Calculated properties

formula & space group & case & functional & result \\
\hline
Al2 Fe1 Ru1 & Fm-3m & (110) facet, 8.3 Å thick film & PBEsol & density of states within about 0.2 eV of the Fermi level 1.050 states/eV per atom; spin polarisation near the Fermi level -52.51 %; largest spin moment on one atom 2.315 μB \\
cobalt monoboride & Pnma & (110) facet, 5.2 Å thick film & PBEsol & density of states within about 0.2 eV of the Fermi level 0.750 states/eV per atom \\
ZrCo2P2 & I4/mmm & - & LDA & density of states within about 0.2 eV of the Fermi level 0.665 states/eV per atom; spin polarisation near the Fermi level -0.51 %; largest spin moment on one atom 0.360 μB \\
Y2Cu2Ga & C2/c & (010) surface, 5.4 Å film & r²SCAN+SOC & density of states within about 0.2 eV of the Fermi level 0.889 states/eV per atom \\